Computed values

compound  space group  case  theory  remark  result  lab value
HfSiO4  I41/amd  hafnium vacancy defect (Vac(Hf)), spin magnetic moments of 1 and 0 μB in charge states +1 and 0, respectively  r2SCAN  this method missed its lab check  transition level above valence band (+1/0) 0.23 eV; transition level below conduction band (+1/0) 5.76 eV  -
α-Si3N4  P31c  Au on Si's site, on the 6c site with 4 N neighbours at a mean 1.74 Å  HSE06  spin-orbit coupling matters here, and is left out; less sure for a partly filled d or f shell; the carriers may be the host's own; a charge may not be stable; the host's gap may be too narrow  transition level above valence band (+3/+1) 0.35 eV; transition level below conduction band (+3/+1) 5.78 eV  -
copper atom replacing gallium in a free-standing GaS monolayer  -  -  dielectric-dependent range-separated hybrid r2SCAN  such values missed their lab check  transition level above valence band (+1/0) 0.58 eV; transition level below conduction band (+1/0) 3.71 eV; transition level relative to the vacuum level (+1/0) -6.76 eV; transition level above valence band (0/-1) 2.07 eV; transition level below conduction band (0/-1) 2.22 eV; transition level relative to the vacuum level (0/-1) -5.26 eV  -
InGaZnO4  P2/m  hafnium–vacancy complex (Hf(In)–Vac(O)), cation-ordered model, In site with 6 nearest-neighbour O averaging 2.19 Å, O site with 1 Ga and 3 In nearest neighbours averaging 2.15 Å, net spin moment 0 μB for charge +3 and 1 μB for charge +2  HSE06  one charge is never the lowest (negative U); the pair isn't bound at some charges  transition level above valence band (+3/+2) 2.72 eV; transition level below conduction band (+3/+2) 0.30 eV  -
substitutional N on the O site in amorphous Ga-Zn-O (Ga:Zn = 5:1)  -  site: O, original bonds: O–Ga 1.79 Å, O–Ga 1.88 Å, O–Ga 1.91 Å  HSE06  a learned potential made the glass; not checked against measurements, and a related check on crystals missed; one site in one model  transition level above valence band (+1/-1) 1.48 eV  -
Si2ON2  Cmc21  substitutional palladium impurity at the silicon site (Pd(Si))  r2SCAN with HSE06 band edges  less sure for a partly filled d or f shell; the host's gap may be too narrow  transition level above valence band (+1/0) 1.08 eV; transition level below conduction band (+1/0) 5.54 eV; transition level above valence band (0/-1) 2.12 eV; transition level below conduction band (0/-1) 4.50 eV; transition level above valence band (-1/-2) 3.85 eV; transition level below conduction band (-1/-2) 2.76 eV  -
an extra Zn atom in amorphous sp²-bonded BN  -  mean over cells' lowest sites  DD-PBE0 on r2SCAN geometries  not checked against measurements; the glass is a bond-switching model  transition level above valence band (+2/0) 1.53 eV  -
interstitial atom of Cu sitting inside the free-standing InSe monolayer  -  -  rev-vdW-DF2  depends on the cell's size; the same atoms are lower as another defect; its spin or shape changed in this method; such values missed their lab check  transition level above valence band (0/-1) 1.90 eV; transition level below conduction band (0/-1) -0.44 eV; transition level relative to the vacuum level (0/-1) -4.26 eV  -
cristobalite-like GeSe2  I-42d  substitutional tin impurity at the germanium site (Sn(Ge))  HSE06  a charge may not be stable; the host's gap may be too narrow  transition level above valence band (0/-2) 2.21 eV; transition level below conduction band (0/-2) 0.26 eV  -
zircon (ZrSiO4)  -  substitutional erbium impurity at the zirconium site (Er(Zr))  DD-RSH-CAM  a lower state may be missing; a charge may not be stable; the carriers may be the host's own; this method missed its lab check; 4f levels left out  transition level above valence band (+1/0) 1.36 eV; transition level below conduction band (+1/0) 6.61 eV  -
free-standing 2H-MoSe2 monolayer with an adsorbed Si atom  -  -  r2SCAN+rVV10 with spin–orbit coupling  the same atoms are lower as another defect; such values missed their lab check  transition level above valence band (+1/0) 0.64 eV; transition level below conduction band (+1/0) 0.82 eV; transition level relative to the vacuum level (+1/0) -4.84 eV; transition level above valence band (0/-1) 1.85 eV; transition level below conduction band (0/-1) -0.38 eV; transition level relative to the vacuum level (0/-1) -3.63 eV  -
baddeleyite (ZrO2)  -  substitutional sulfur impurity at the oxygen site (S(O)), O site in a shell of 3 Zr, mean radius 2.09 Å, charge states +6 and +5 with net moments of 0 μB and 1 μB respectively, the +6 state being metastable  DD-r2SCAN  it has rearranged away from the named sites; one charge is never the lowest (negative U); an unsure charge correction  transition level above valence band (+6/+5) 2.44 eV; transition level below conduction band (+6/+5) 3.57 eV  -
sphalerite ZnTe  -  substitutional oxygen impurity at the tellurium site (O(Te))  r2SCAN+rVV10 with HSE06 band edges  spin-orbit coupling matters here, and is left out; a charge may not be stable  transition level above valence band (0/-1) 1.73 eV; transition level below conduction band (0/-1) 0.59 eV; transition level above valence band (-1/-2) 1.81 eV; transition level below conduction band (-1/-2) 0.52 eV  -
ferroelectric LiTaO3  -  substitutional arsenic impurity at the oxygen site (As(O))  G₀W₀@r2SCAN + r2SCAN relaxation energies  the host's gap is unsure; not converged with the cell's size; not checked against measurements  transition level above valence band (+1/-1) 4.16 eV  -
hexagonal GaN  -  substitutional lithium impurity at the gallium site (Li(Ga))  DD-RSH-CAM  -  transition level above valence band (-1/-2) 1.56 eV; transition level below conduction band (-1/-2) 2.07 eV  -
Te_S defect in a free-standing 1T-HfS2 monolayer  -  -  dielectric-dependent range-separated hybrid r2SCAN  one charge is never the lowest in HSE06 (negative U); a charge is only barely stable; such values missed their lab check  transition level above valence band (+2/+1) 0.49 eV; transition level below conduction band (+2/+1) 2.56 eV; transition level relative to the vacuum level (+2/+1) -7.00 eV  -
anatase TiO2  I41/amd  aluminum in an interstitial position (Al(i))  r2SCAN with HSE06 band edges + a hydrogenic model with r2SCAN's band mass  a lower state may be missing; the host's gap is unsure  transition level above valence band (+3/+2) 3.59 eV; transition level below conduction band (+3/+2) 0.04 eV; transition level above valence band (+2/+1) 3.62 eV; transition level below conduction band (+2/+1) 0.02 eV; transition level above valence band (+1/0) 3.63 eV; transition level below conduction band (+1/0) 0.00 eV  -
an adatom of Bi on free-standing monolayer 1T-SnSe2  -  -  HSE06  a shallow level, mostly set by the cell's size; depends on the cell's size; such values missed their lab check  transition level above valence band (+1/0) 1.16 eV; transition level below conduction band (+1/0) 0.37 eV; transition level relative to the vacuum level (+1/0) -5.42 eV  -
B20 RuSi  -  substitutional fluorine impurity at the silicon site (F(Si))  r2SCAN with HSE06 band edges  an unsure finite-size correction; spin-orbit coupling matters here, and is left out; may be too deep; a charge may not be stable; this method missed its lab check  transition level above valence band (0/-1) 0.46 eV; transition level below conduction band (0/-1) 0.28 eV  -
an adatom of Au on the S face on free-standing monolayer WSSe (Janus 2H)  -  -  r2SCAN+rVV10 with spin–orbit coupling  such values missed their lab check  transition level above valence band (+1/0) 0.14 eV; transition level below conduction band (+1/0) 1.44 eV; transition level relative to the vacuum level (+1/0) -5.29 eV; transition level above valence band (0/-1) 1.67 eV; transition level below conduction band (0/-1) -0.09 eV; transition level relative to the vacuum level (0/-1) -3.75 eV  -
zinc blende CdS  F-43m  substitutional indium impurity at the cadmium site (In(Cd))  HSE06 + a hydrogenic model with r2SCAN's band mass  this method missed its lab check  transition level above valence band (+1/0) 2.08 eV; transition level below conduction band (+1/0) 0.03 eV  CdS (P63mc): defect level below the conduction band 33.8 meV (for In, donor), defect level below the conduction band 0.03 eV (for In, donor, Cd site)
Ag on W's site in free-standing monolayer 2H-WSe2  -  -  r2SCAN+rVV10 with spin–orbit coupling  such values missed their lab check  transition level above valence band (-1/-2) 1.82 eV; transition level below conduction band (-1/-2) -0.40 eV; transition level relative to the vacuum level (-1/-2) -3.27 eV  -
free-standing 1T-ZrS2 monolayer with one Zr atom replaced by vanadium  -  -  rev-vdW-DF2  one charge is never the lowest in HSE06 (negative U); such values missed their lab check  transition level above valence band (+2/+1) -0.88 eV; transition level below conduction band (+2/+1) 2.02 eV; transition level relative to the vacuum level (+2/+1) -7.48 eV; transition level above valence band (+1/0) 0.31 eV; transition level below conduction band (+1/0) 0.82 eV; transition level relative to the vacuum level (+1/0) -6.28 eV  -
cubic diamond (C)  -  substitutional lanthanum atom (La(C))  HSE06  not converged with the cell's size; less sure for a partly filled d or f shell; a charge may not be stable; the host's gap may be too narrow; not checked against measurements  transition level above valence band (+2/+1) 0.03 eV; transition level below conduction band (+2/+1) 5.26 eV  -
Cu2O  Pn-3m  substitutional fluorine impurity at the oxygen site (F(O))  r2SCAN with HSE06 band edges  spin-orbit coupling matters here, and is left out; may be too deep; the carriers probably lie mostly on the host's atoms; this method missed its lab check  transition level above valence band (0/-1) 0.99 eV; transition level below conduction band (0/-1) 1.04 eV  -
a-In-Ga-Zn-O (In:Ga:Zn = 1:1:4) containing an O_i defect  -  at a site where it rests at charge 0 as a peroxide ion, with O bonded to Zn at 1.94 Å, Zn at 1.94 Å, In at 2.54 Å, and O bonded to In at 2.12 Å, Zn at 2.21 Å  r2SCAN  a learned potential made the glass; not checked against measurements, and a related check on crystals missed; one site in one model  transition level above valence band (0/-2) 0.38 eV  -
ordered Sc0.125Al0.875N  Cm  substitutional magnesium impurity at the aluminum site (Mg(Al)), ordered alloy, Wyckoff position 2a, coordinated by 4 N at an average distance of 1.91 Å  DD-RSH-CAM  a lower state may be missing; this method missed its lab check  transition level above valence band (0/-1) 1.35 eV; transition level below conduction band (0/-1) 4.66 eV  -
added In atom in a-SiO2  -  cell average, taking the minimum-energy configuration from each cell  PBEsol on r2SCAN geometries  not checked against measurements; a learned potential made the glass; inside a band  transition level above valence band (+3/+1) -0.17 eV  -
B-Nb2O5  C2/c  silicon in an interstitial position (Si(i))  HSE06  a lower state may be missing; the host's gap is unsure; this method missed its lab check  transition level above valence band (+4/+3) 3.31 eV; transition level below conduction band (+4/+3) 0.86 eV  -
extra Co atom in organosilicate glass (SiCOH) with one methyl group to each Si  -  cell average, taking the minimum-energy configuration from each cell  DD-PBE0 on r2SCAN geometries  not checked against measurements; the glass is a bond-switching model; this method may prefer other sites  transition level above valence band (+1/0) 5.92 eV; transition level above valence band (0/-1) 7.09 eV  -
alpha-quartz SiO2  P3221  oxygen vacancy defect (Vac(O)), most stable geometry for each charge state  DD-r2SCAN  not checked against measurements  transition level above valence band (+2/0) 4.20 eV; pressure coefficient of the transition level's height above the valence band (+2/0) -19 meV/GPa; pressure coefficient of the transition level's depth below the conduction band (+2/0) 148 meV/GPa  -
interstitial oxygen in amorphous indium gallium oxide (In:Ga = 1:5)  -  site hosting a peroxo group at defect charge 0, one O having Ga neighbors at 1.95 and 1.98 Å, its partner Ga at 1.92 Å and In at 2.58 Å  r2SCAN  a learned potential made the glass; not checked against measurements, and a related check on crystals missed; one site in one model  transition level above valence band (0/-2) 0.67 eV  -